Calculated properties

According to GLLB-SC, AuNCO (space group Cmcm, #63) (at 8 GPa) (remark: doubtful) has a hole mass (harmonic mean over directions) of 0.534 m_e.
According to PBEsol, ordered PbSe0.8Te0.2 (space group P3m1, #156) has a hole mass (harmonic mean over directions) of 0.298 m_e.
At the PBEsol level, MgTiS3 (space group C2/c) (remark: doubtful) shows a hole mass (harmonic mean over directions) of 1.788 m_e.
According to PBEsol, a sheet of BiSb3SeTe5 (remark: doubtful) has a hole mass (harmonic mean over directions) of 0.510 m_e.